{"compound": "Ir(111)-(2×2)-O (θ = 1/4, fcc sites)", "system": "surface Ir atom (bonded to 9 Ir, and to N of the adsorbate; 1.2 Å below the adsorbate-free surface's top heavy atom) beside intact adsorbed NH2, adsorption density 0.98 nm⁻²", "method": "r2SCAN+rVV10", "shortest bond length Ir-Ir [Å]": 2.68, "longest bond length Ir-Ir [Å]": 2.82, "bond length Ir-N (to the adsorbate) [Å]": 2.05}